We ran r2SCAN meta-GGA on neutral nitrogen at an interstitial site (N<sub>i</sub>) in TiIr<sub>2</sub>In intermetallic (I4/mmm, tetragonal) (32-atom cell) and found that its mean density of states in a window of roughly ±0.4 eV centred on E<sub>F</sub> is 0.325 states/eV per atom. When neutral lithium at an interstitial site (Li<sub>i</sub>) in GaAlBP<sub>3</sub> (Cm, monoclinic) (36-atom cell, from the pure elements) is calculated with PET-MAD-S 1.6 (machine-learned potential), the defect formation enthalpy ΔH<sub>f</sub> is -0.02 eV. When scandium gallium oxide (Sc<sub>3</sub>GaO) (P6<sub>3</sub>/mmc, hexagonal) is calculated with DFT (PBEsol), the lowest zone-center optical phonon frequency (negative if imaginary) is 79.74 cm^-1. When the (100) surface of PbSn4Se5 (C2/m) (6.1 Å film) is calculated with DFT-LDA (remark: doubtful: the cells may differ in a second way, such as a distortion that only some of them made, so their differences needn't come from the stated change), the E<sub>vac</sub> − E<sub>VBM</sub> is 5.02 eV. We ran DFT (PBEsol) on zirconium titanium arsenide (Zr<sub>3</sub>Ti<sub>4</sub>As<sub>4</sub>) (Immm, orthorhombic) and found that its mean density of states in a window of roughly ±0.4 eV centred on E<sub>F</sub> is 0.661 states/eV per atom, its modulus of rigidity (Hill average) is 77.33 GPa, its polycrystalline Young's modulus (Hill) is 196.8 GPa and its polycrystalline Poisson's ratio ν (Hill average) is 0.273. When a (100) slab of gallium phosphide (GaP) (P4<sub>2</sub>/mnm, tetragonal) (13.3 Å film) is calculated with DFT (PBEsol), the electron affinity χ is 4.04 eV. Measurements on GaP (F-43m) find an electron affinity of 3.4 eV ((100) face, cleaned and annealed surface, UV photoemission). When As substituting for Se in ZnGa2Se4 (P-42m) (1 in 16) is calculated with DFT (PBEsol), the net spin magnetic moment per cell is 1 μ_B and the largest local spin magnetic moment μ<sub>spin</sub> is 0.333 μ_B. When the (100) surface of Ba2AgSbO6 (I4/m) (11.2 Å film) is calculated with MS0, the electron affinity χ is 4.93 eV. When FeSi<sub>4</sub>As<sub>2</sub>P<sub>2</sub> (P1, triclinic) is calculated with HSE06 hybrid DFT, the avg. distance from As to its 4 NNs is 2.372 Å. We ran DFT (PBEsol) on Zr<sub>3</sub>PtPd<sub>2</sub>Zn<sub>3</sub> intermetallic (P-62m, hexagonal) and found that its lowest zone-center optical phonon frequency (negative if imaginary) is 94.63 cm^-1. We ran HSE06 hybrid DFT on the (11-20) surface of Ba6Pd2Zn (P-31m) (3.9 Å film) and found that its work function Φ is 2.29 eV. We ran HSE06 hybrid DFT on Ga substituting for Si in wadsleyite (Mg2SiO4) (Imma) (1 in 4) and found that its unit-cell edge length a is 5.750 Å, its unit-cell edge length b is 11.56 Å, its lattice parameter c is 8.310 Å, its ⟨d<sub>NN</sub>⟩ (dopant site, 4-fold coordination) is 1.858 Å and its change in average atomic volume is 2.662 %. We ran DFT-LDA on an isolated sheet of ZrTeS<sub>4</sub> (C2/m, monoclinic) (3 layers) (remark: doubtful) and found that its electron band mass is 0.18 m_0. We ran r2SCAN meta-GGA on fluorine at the nitrogen position (F<sub>N</sub>) in niobium molybdenum nitride (NbMoN<sub>2</sub>) (P6<sub>3</sub>/mmc, hexagonal) (25% F) (remark: doubtful) and found that its lattice parameter c is 13.66 Å. We ran r2SCAN meta-GGA on the (11-20) surface of Cr2MoVN4 (P-6m2) (6.9 Å film) (remark: doubtful) and found that its nearest-neighbor distance averaged over all atoms is 2.001 Å, its film thickness (nucleus to nucleus) is 5.818 Å and its minimum interatomic distance is 1.885 Å. We ran r2SCAN+rVV10 on a neutral S vacancy (site 4 of 6) in TiSn3S6Se2 (P3m1) (36-atom cell) and found that its net spin magnetic moment per cell is 1.96 μ_B and its largest local spin magnetic moment μ<sub>spin</sub> is 0.529 μ_B. We ran DFT (PBEsol) on Nb substituting for Sc (site 1 of 3) in Sc3Zr (C2/m) (1 in 24) and found that its mean density of states in a window of roughly ±0.4 eV centred on E<sub>F</sub> is 1.437 states/eV per atom. We ran DFT-LDA on phosphorus at the selenium position (P<sub>Se</sub>) in ordered Mg<sub>0.25</sub>Cd<sub>0.75</sub>Se (P-43m, cubic) (1 in 16) (remark: doubtful: it includes the strain energy of another functional's geometry) and found that its substitution energy E<sub>sub</sub> is 2.25 eV. We ran SevenNet-l3i5 (machine-learned potential) on indium bismuth sulfide (InBiS<sub>2</sub>) (C2/m, monoclinic) and found that its E<sub>form</sub> is -0.43 eV/atom. When a (10-10) slab of sodium iridium sulfide (NaIrS<sub>2</sub>) (P-3m1, trigonal) (15.7 Å film) is calculated with vdW-DF3-opt2, the specific surface energy is 1.01 J/m^2. We ran r2SCAN+rVV10 on a (110) slab of Hf<sub>2</sub>TaIr intermetallic (P4/mmm, tetragonal) (6.9 Å film) and found that its work function Φ is 4.44 eV. When the InGa<sub>3</sub>N<sub>3</sub>As (010) surface (Cm, monoclinic) (8.7 Å film) is calculated with DFT (PBEsol), the E<sub>vac</sub> − E<sub>VBM</sub> is 4.92 eV. We ran r2SCAN+D3(BJ) on the neutral fluorine vacancy (V<sub>F</sub>) (site 3 of 6) in AuSb<sub>2</sub>F<sub>12</sub> (P-1, triclinic) (30-atom cell, from the pure elements) (remark: doubtful: a missing or small moment may come from starting with too little spin, or none) and found that its defect formation enthalpy ΔH<sub>f</sub> is 2.72 eV. When AlB2-type VB<sub>2</sub> (P6/mmm, hexagonal) is calculated with r2SCAN meta-GGA, the mean density of states in a window of roughly ±0.2 eV centred on E<sub>F</sub> is 0.383 states/eV per atom and the mean magnitude of the group velocity on the Fermi surface is 5.099 10⁵ m/s. When neutral carbon at an interstitial site (C<sub>i</sub>) in Mg<sub>14</sub>YSn intermetallic (Amm2, orthorhombic) (32-atom cell) is calculated with rSCAN, the mean density of states in a window of roughly ±0.4 eV centred on E<sub>F</sub> is 0.392 states/eV per atom. We ran r2SCAN meta-GGA on nitrogen at the carbon position (N<sub>C</sub>) in LaPt<sub>2</sub>B<sub>2</sub>C (I4/mmm, tetragonal) (1 in 5) and found that its mean density of states in a window of roughly ±0.4 eV centred on E<sub>F</sub> is 0.342 states/eV per atom. When fluorine at the oxygen position (F<sub>O</sub>) (site 1 of 2) in lanthanum lead titanium oxide (La<sub>2</sub>PbTiO<sub>6</sub>) (R3, rhombohedral) (1 in 24) is calculated with DFT (PBEsol), the unit-cell edge length a is 5.914 Å, the lattice parameter c is 15.27 Å, the mean shortest interatomic distance from the doping site is 2.369 Å and the change in average atomic volume is 1.506 %. We ran BEEF-vdW on carbon at the arsenic position (C<sub>As</sub>) (site 1 of 2) in ordered NbAs<sub>0.25</sub>P<sub>0.75</sub> (Cm, monoclinic) (1 in 4) (remark: doubtful: it includes the strain energy of another functional's geometry) and found that its substitution energy E<sub>sub</sub> is 1.84 eV. When the GaAl<sub>3</sub>BAs<sub>5</sub> (100) surface (Imm2, orthorhombic) (7.7 Å film) is calculated with DFT-LDA (remark: doubtful: it includes the strain energy of another functional's geometry), the specific surface energy is 0.89 J/m^2. When the neutral manganese vacancy (V<sub>Mn</sub>) in manganese chromium iron oxide (Mn<sub>2</sub>Cr<sub>3</sub>FeO<sub>8</sub>) (R-3m, rhombohedral) (28-atom cell) is calculated with vdW-DF-cx, the largest local spin magnetic moment μ<sub>spin</sub> is 4.265 μ_B. We ran r2SCAN meta-GGA on gallium at the copper position (Ga<sub>Cu</sub>) (site 2 of 2) in famatinite Cu<sub>3</sub>SbS<sub>4</sub> (I-42m, tetragonal) (1 in 12) and found that its substitution energy E<sub>sub</sub> is -0.15 eV. We ran r2SCAN meta-GGA on a (100) slab of Ta<sub>3</sub>Mo intermetallic (Pmma, orthorhombic) (9.2 Å film) and found that its specific surface energy is 2.68 J/m^2.